* Ba3Tl2I8 (C2, No. 5): r2SCAN+rVV10 ρ 5.45 g/cm3, energy of cohesion 3.41 eV/atom
* Zr2B2S (P63/mmc, No. 194): r2SCAN+rVV10 ρ 6.00 g/cm3, E_hull (compound itself excluded from the hull) 29 meV atom⁻¹, energy of cohesion 6.91 eV/atom, D(E_F) 0.13 per eV per atom
* Ni3Hf2Ge4 (Cmce, No. 64): r²SCAN ρ 10.51 g/cm3, E_hull (compound itself excluded from the hull) 81 meV atom⁻¹, energy of cohesion 5.20 eV/atom, D(E_F) 0.42 per eV per atom
* ScCuSe2 (C2/m, No. 12): r²SCAN ρ 5.33 g/cm3, E_hull (compound itself excluded from the hull) -2 meV atom⁻¹, energy of cohesion 4.54 eV/atom; vs observed: ScCuSe2 (trigonal, P-3): density 5.39 g/cm³ (X-ray)
* Ca2Ge2Bi (P4/mbm, No. 127): r²SCAN ρ 5.60 g/cm3, E_hull (compound itself excluded from the hull) 61 meV atom⁻¹, energy of cohesion 3.49 eV/atom, D(E_F) 0.20 per eV per atom
* Ni2FeMn2 (I4/mmm, No. 139): r²SCAN ρ 7.67 g/cm3, E_hull (compound itself excluded from the hull) 108 meV atom⁻¹, energy of cohesion 4.21 eV/atom, D(E_F) 0.61 per eV per atom
* BST50 (Pmm2, No. 25): r²SCAN ρ 5.55 g/cm3, E_hull (compound itself excluded from the hull) 6 meV atom⁻¹, energy of cohesion 6.45 eV/atom
* BeTiB (P63/mmc, No. 194), non-spin-polarized: r²SCAN ρ 3.88 g/cm3, energy of cohesion 5.48 eV/atom, D(E_F) 0.454 per eV per atom